Calculated properties

* CoMn2WO6 (R3, #146): r2SCAN+U mass density 6.61 g/cm^3
* ordered Hf0.5Ti0.5Ni (Amm2, #38): r2SCAN average volume per atom 14.8 Å^3/atom